When Sr<sub>2</sub>YSnN<sub>3</sub> (P-4m2) is calculated with r2SCAN, the magnetization M is 0.00 μB per atom.